Simulation summary

r2SCANh predicts that Mg23PtN16 (P1) has a magnetic moment of 0.00 μB per atom.
r2SCAN gives LiSrZnAlO$_{4}$ (I$\bar{4}$, No. 82) a magnetic moment of 0.00 μB per atom.
r2SCAN gives Au$_{3}$TaS$_{4}$ (P$\bar{4}$3m, No. 215) a magnetic moment of 0.00 μB per atom.
r2SCAN gives Hf$_{10}$RuSb$_{5}$ (I422, No. 97) a magnetic moment of 0.00 μB per atom.
HSE06 gives CuV2O6 (Pbam) (remark: the magnetic order is undecided) a magnetic moment of 0.11 μB per atom.
r2SCAN gives Hf$_{3}$Zr$_{2}$N$_{4}$ (C2/m, No. 12) a magnetic moment of 0.00 μB per atom.
r2SCAN gives Hf3Sn2C2 (R-3m) a magnetic moment of 0.00 μB per atom.
r2SCAN predicts that Zr$_{3}$O$_{5}$Cl$_{2}$ (C2/m, No. 12) has a magnetic moment of 0.00 μB per atom.
r2SCAN gives In3GaN4 (Pmn21) a magnetic moment of 0.00 μB per atom.
r2SCAN+rVV10 predicts that HoErOsB$_{6}$ (Pbam, No. 55) (remark: 4f moments left out) has a magnetic moment of 0.00 μB per atom.
r2SCAN predicts that Ba$_{6}$Mg$_{2}$MnThMo$_{2}$O$_{18}$ (Immm, No. 71) has a magnetic moment of 0.00 μB per atom.
r2SCAN predicts that Rb$_{4}$InHf$_{2}$SnTaO$_{12}$ (P3m1, No. 156) has a magnetic moment of 0.00 μB per atom.
r2SCAN+rVV10 gives Ba$_{3}$GaSe$_{5}$ (C2/m, No. 12) a magnetic moment of 0.00 μB per atom.
HSE06 gives Be$_{6}$Ga$_{8}$AlSi$_{6}$B$_{3}$N$_{24}$ (P1, No. 1) a magnetic moment of 0.00 μB per atom.
r2SCAN gives ZrGa$_{2}$Si (Cmcm, No. 63) a magnetic moment of 0.00 μB per atom.
r2SCAN gives Ag$_{2}$BeGa$_{2}$O$_{5}$ (R3m, No. 160) a magnetic moment of 0.00 μB per atom.